First-principles data

linear response in PBEsol predicts that BiNi2SnTh2 (P-4m2) has an electron-phonon coupling strength of 0.43.